Computed values

| Crystal | Case | Theory | Remark | ΔE<sub>seg</sub> from a substitutional site in bulk NiSi (negative = attractive) [eV] |
|---|---|---|---|---|
| Cu substitution for Si at the (101) TB in MnP-type NiSi | solute on the Si site 1.8 Å away from the interface plane, boundary area of 1.01 nm² per solute atom | r²SCAN | not checked against measurements | 0.12 |